Simulation summary

* tetragonal Mg-In-Bi compound Mg<sub>2</sub>In<sub>9</sub>Bi (P4/mmm), calcium on the magnesium site, 1 in 4: GGA-PBEsol ΔE<sub>sub</sub> -1.10 eV
* tetragonal magnesium silver aluminum telluride (Mg<sub>2</sub>AgAlTe<sub>4</sub>) (I-42m), cadmium on the aluminum site, 1 in 5: LDA (remark: doubtful: it includes the strain energy of another functional's geometry) ΔE<sub>sub</sub> 1.19 eV
* SbS2 (C2/m), sheet, 2 layers: HSE06+D3 calculated energy band gap 1.95 eV
* W2Mo2S5Te3 (Pm), neutral Te vacancy (site 2 of 3), 24-atom cell: r2SCAN0 calculated width of the largest electronic gap close to E<sub>F</sub> 1.206 eV, calculated energy separation between the highest filled and lowest empty states 1.206 eV
* tetragonal hafnium titanium copper germanide (HfTiCu<sub>2</sub>Ge<sub>4</sub>) (P4mm): r2SCAN+SOC DOS within ~0.4 eV of E<sub>F</sub> 0.391 states/eV per atom
* tetragonal palladium copper arsenide (Pd<sub>7</sub>CuAs<sub>2</sub>) (I4/mmm): GGA-PBEsol volume per atom 15.3 Å³/atom
* orthorhombic Sc-Pt-Ga-Al compound ScPtGaAl(110) surface (Cmc2<sub>1</sub>), 11.5 Å film: r2SCAN-L DOS within ~0.2 eV of E<sub>F</sub> 0.532 states/eV per atom
* tetragonal V-Mo-Au compound V<sub>2</sub>MoAu(101) surface (P4/nmm), 9.0 Å film: r2SCAN+SOC (remark: doubtful: it includes the strain energy of another functional's geometry) surface formation energy 2.60 J m⁻²
* tetragonal rubidium titanium fluoride (Rb<sub>2</sub>TiF<sub>5</sub>) (P4/mmm), oxygen on the fluorine site (2-fold site), 1 in 20: HSE net spin magnetic moment per cell 3 μB, maximum spin magnetic moment on a single atom 0.903 μB
* 2H-barium nickelate (P63/mmc), substitutional Be on the Ni site, 1 in every 6 substituted: r²SCAN net spin magnetic moment per cell 2 μB, maximum spin magnetic moment on a single atom 0.584 μB
* CoPdNi2Si4 (Pm): mBEEF (remark: doubtful: it includes the strain energy of another functional's geometry) ΔH<sub>f</sub> -0.46 eV/atom
* Mg2AuGa2 (C2/m), Al substituting for Mg (9-fold site), 1 in 12: r²SCAN DOS within ~0.4 eV of E<sub>F</sub> 0.284 states/eV per atom
* tetragonal magnesium cadmium zinc selenide (Mg<sub>2</sub>CdZnSe<sub>4</sub>) (I-42m), (100) facet, 14.8 Å film: r²SCAN surface formation energy 1.14 J m⁻²
* rhombohedral AlGa<sub>4</sub>P<sub>3</sub>As<sub>2</sub> (R3m), cadmium on the gallium site (site 1 of 4), 1 in 16: SevenNet-l3i5 (machine-learned potential) ΔE<sub>sub</sub> 1.03 eV
* monoclinic barium bismuth sulfide (Ba<sub>2</sub>Bi<sub>2</sub>S<sub>5</sub>) (C2/m): r²SCAN lattice constant a 14.61 Å, lattice constant b 5.373 Å, c lattice constant 8.506 Å
* tetragonal yttrium indium oxide (Y<sub>4</sub>In<sub>2</sub>O) (I4/mmm), neutral oxygen vacancy, 35-atom cell, from the pure elements: SevenNet-l3i5 (machine-learned potential) defect formation enthalpy ΔH<sub>f</sub> 5.98 eV
* monoclinic Pt<sub>4</sub>Zr<sub>4</sub>SiGe<sub>3</sub> (Pm): r²SCAN average distance from Si to its 9 nearest neighbors 2.670 Å, average distance from Ge to its 9 nearest neighbors 2.714 Å
* monoclinic sodium silver chloride (Na<sub>2</sub>AgCl<sub>3</sub>) (C2/m), zinc on the silver site, 1 in 5: HSE calculated width of the largest electronic gap close to E<sub>F</sub> 2.312 eV, calculated energy separation between the highest filled and lowest empty states 0.950 eV, net spin magnetic moment per cell 1 μB, maximum spin magnetic moment on a single atom 0.410 μB
* rhombohedral lanthanum yttrium lutetium oxide (LaY<sub>2</sub>LuO<sub>6</sub>) (R3): B3LYP calculated width of the largest electronic gap close to E<sub>F</sub> 6.204 eV, calculated energy separation between the highest filled and lowest empty states 6.204 eV
* tetragonal Ti-In compound Ti<sub>2</sub>In<sub>5</sub> (P4/mbm): LDA (remark: doubtful: it includes the strain energy of another functional's geometry) ΔH<sub>f</sub> -0.22 eV/atom
* triclinic SnIn<sub>5</sub>Sb<sub>3</sub>Te (P1), neutral indium vacancy (site 3 of 5), 30-atom cell: GGA-PBEsol mean outward NN displacement Δr around the defect -0.582 Å, greatest distance moved by any host atom 0.791 Å
* GeS2 (P42/nmc), In substituting for Ge, 1 in 18: r2SCAN+rVV10 maximum spin magnetic moment on a single atom 0.057 μB
* NbFe2 (Fd-3m), neutral Nb vacancy, 24-atom cell: BEEF-vdW DOS within ~0.4 eV of E<sub>F</sub> 1.160 states/eV per atom, electron spin polarization in an energy window around E<sub>F</sub> 0.70 %, net spin magnetic moment per cell 24.15 μB, maximum spin magnetic moment on a single atom 1.892 μB
* LaScPt2Zn (I-4m2): r²SCAN ΔH<sub>f</sub> -1.08 eV/atom